With PBE0-D3(BJ), we obtain for the gas-phase reaction Ni(nacnac)2 → Ni(nacnac) + nacnac (nacnac: N,N'-dimethyl-2,4-pentanediiminato) an interatomic distance from nickel to the nitrogen atom of the leaving ligand in the reactant of 1.960 Å, a summed Wiberg-Mayer bond order to the departing ligand of 0.72, a Bader charge of the leaving ligand in the reactant of -0.57 e and an unrelaxed electronic dissociation energy of 441 kJ mol⁻¹.
Calculations on the gas-phase reaction Ni(guan)2 → Ni(guan) + guan (guan: N,N'-diisopropyl-2-dimethylamidoguanidinato) with PBE0-D3(BJ) (remark: a ground state's spin is unsure) yield an interatomic distance from nickel to the nitrogen atom of the leaving ligand in the reactant of 1.934 Å, a summed Wiberg-Mayer bond order to the departing ligand of 0.80, a Bader charge of the leaving ligand in the reactant of -0.49 e and an unrelaxed electronic dissociation energy of 459 kJ mol⁻¹.